Calculated properties

compound & space group & system & measured & functional & remark & result \\
\hline
V2MoO8 & Cmm2 & +2% uniaxial strain along [100] & - & GGA-PBEsol & doubtful & average high-frequency dielectric constant 6.610; direction-averaged n(0) 2.571 \\
Sc2S2Te & Immm, #71 & (100)-plane biaxial strain: +1.5% & - & GGA-PBEsol & doubtful & average high-frequency dielectric constant 10.80; direction-averaged n(0) 3.287 \\
SrInAlTe2Se2 & Pnc2, #30 & - & - & r2SCAN+D3(BJ)-ATM & - & average high-frequency dielectric constant 6.437; direction-averaged n(0) 2.537 \\
orthorhombic LaInO3 & - & uniaxial strain ε = -2.25% along [100] & - & r2SCAN+D4 & - & average high-frequency dielectric constant 4.471; direction-averaged n(0) 2.115 \\
Na2BaSrAs2 & P-4m2, #115 & - & - & N12 & doubtful & average high-frequency dielectric constant 7.205; direction-averaged n(0) 2.684 \\
Cd2Zn3S4Se & R3m, #160 & - & - & GGA-PBEsol & doubtful & average high-frequency dielectric constant 6.481; isotropic average of the lattice thermal conductivity tensor at 300 K 6.910 W/m-K; phonon thermal conductivity perpendicular to the c-axis at 300 K 7.805 W/m-K; lattice thermal conductivity κL along c at 300 K 5.120 W/m-K; isotopically pure lattice thermal conductivity κ_pure at 300 K, averaged over x, y and z 7.096 W/m-K; direction-averaged n(0) 2.546 \\
CdZnAl2In2O8 & Cm, #8 & - & - & GGA-PBEsol & doubtful & average high-frequency dielectric constant 4.360; direction-averaged n(0) 2.088 \\
CdAl4As4S & R3m & - & - & LDA & - & average high-frequency dielectric constant 8.991; direction-averaged n(0) 2.998 \\
CdIn2TeSSe2 & P1 & - & - & GGA-PBEsol & doubtful & average high-frequency dielectric constant 8.275; direction-averaged n(0) 2.877 \\
NaTlS3 & Cm, #8 & - & - & GGA-PBEsol & doubtful & average high-frequency dielectric constant 7.784; direction-averaged n(0) 2.790 \\
Na3TaS2Se2 & Fmm2, #42 & - & - & r2SCAN+D3(BJ) & - & average high-frequency dielectric constant 4.657; direction-averaged n(0) 2.158 \\
GaS & Pnnm, #58 & uniaxial strain ε = +2% along [100] & unstrained GaS (P63/mmc): refractive index 2.715 (at 633 nm); unstrained GaS (hexagonal, P63/mmc): electronic permittivity 5.3 (along c) & AM05 & - & average high-frequency dielectric constant 6.910; direction-averaged n(0) 2.629 \\
Zn2SnGeP4 & I-4 & +2.4% shear strain between [100] and [001] & - & GGA-PBEsol & doubtful & average high-frequency dielectric constant 12.45; direction-averaged n(0) 3.529 \\
BeCdZn2Te4 & R3m, #160 & - & - & r2SCAN+D3(BJ)-ATM & - & average high-frequency dielectric constant 7.549; direction-averaged n(0) 2.748 \\
CsAgO2 & C2/c, #15 & - & - & AK13 & - & average high-frequency dielectric constant 3.520; direction-averaged n(0) 1.876 \\
CdZn3S4 & R3m, #160 & at p = 3 GPa & - & r2SCAN+D3(BJ)-ATM & - & average high-frequency dielectric constant 5.465; direction-averaged n(0) 2.338; birefringence n∥ − n⊥ relative to the optic axis 0.046 \\
Lu2Si2S7 & C2/m, #12 & - & - & N12 & - & average high-frequency dielectric constant 5.725; direction-averaged n(0) 2.393 \\
YAuS2 & P2/m, #10 & - & - & r²SCAN & doubtful & average high-frequency dielectric constant 8.046; direction-averaged n(0) 2.837 \\
Cu3As & Pm-3m, #221 & - & - & GGA-PBEsol & doubtful & average high-frequency dielectric constant 8.628; direction-averaged n(0) 2.937 \\
ZrSnGe2O8 & Imm2 & - & - & GGA-PBEsol & - & average high-frequency dielectric constant 4.834; direction-averaged n(0) 2.199 \\
CsRb2GaF6 & P-1, #2 & - & - & r²SCAN & - & average high-frequency dielectric constant 2.088; direction-averaged n(0) 1.445 \\
MgGeZn2S2O2 & Pmm2, #25 & - & - & GGA-PBEsol & - & average high-frequency dielectric constant 5.052; direction-averaged n(0) 2.248 \\
CsNa2H2F & Immm, #71 & - & - & GGA-PBEsol & - & average high-frequency dielectric constant 2.869; direction-averaged n(0) 1.694 \\
NaAlPH & P63mc, #186 & - & - & r2SCAN+D3(BJ) & - & average high-frequency dielectric constant 5.257; direction-averaged n(0) 2.293; birefringence n∥ − n⊥ relative to the optic axis -0.360 \\